Q: What does evGW0@r2SCAN give for alpha-rubidium azide?
A: The theoretical band gap is 7.23 eV.

Task: estimate the LDA result for a Co atom occupying a Nb lattice site (4-fold site) in gamma-Nb4N3 (Co doping level: 25%).
Answer: average DOS within approximately ±0.4 eV of the Fermi level 0.711 states/eV per atom

Task: estimate the r2SCAN-L result for Sc2AuGa3(11-20) surface (P3m1) (film 10.8 angstroms in thickness) (remark: doubtful: it includes the strain energy of another functional's geometry).
Answer: surface energy σ 1.30 J/m^2

Task: estimate the optB88-vdW result for Ta substituting for Ti in TiW6 (R-3m) (1 in 4) (remark: doubtful: it includes the strain energy of another functional's geometry).
Answer: energy of substitution 0.20 eV

Q: What does PBEsol give for TaNiP(010) surface (Pnma) (film 5.3 angstroms in thickness)?
A: The vacuum work function is 4.62 eV.

Task: estimate the r2SCAN result for a neutral P-site vacancy (site 2 of 2) in Rb2P3 (Fmmm) (30 atoms/cell).
Answer: cell spin magnetic moment 1 Bohr magnetons and max. atomic spin moment m_s 0.199 Bohr magnetons

Q: What does PBEsol give for a (110) film of MnNi2Al3 (about 8 Å thick, with Ga for the outermost Al)?
A: The mean NN distance is 2.452 Å, the thickness t measured between outermost atomic centres is 6.318 Å and the nearest-neighbour separation between a substitutional atom and the host film is 2.456 Å.

Q: What does LDA give for the (100) surface of TaWO4 (Pmn21) (8.3 Å film)?
A: The vacuum work function is 3.85 eV.

Q: What does r2SCAN give for UIr2Si2(100) surface (P4/nmm) (film 4.1 angstroms in thickness) (remark: not the ground state)?
A: The average DOS within approximately ±0.2 eV of the Fermi level is 0.426 states/eV per atom, the spin polarisation near the Fermi level is 35.04 % and the max. atomic spin moment m_s is 2.145 Bohr magnetons.

Q: What does PBEsol give for Sc3Ti3FeSb2 (P-62m)?
A: The net magnetization is 0.24 μ_B/atom.

Q: What does MS-PBEl give for ordered Hf1.5Ti1.5Al0.5In0.5 (Pmm2) (remark: doubtful: it includes the strain energy of another functional's geometry)?
A: The formation energy referenced to the Pmm2 phases of Hf3Ti3Al2 and Hf3Ti3In2 is 10.47 meV per atom.

Task: estimate the PBEsol result for Cr4Al13Si4 (I-4m2).
Answer: unit cell dimension a 7.654 Å and unit-cell parameter c 10.82 Å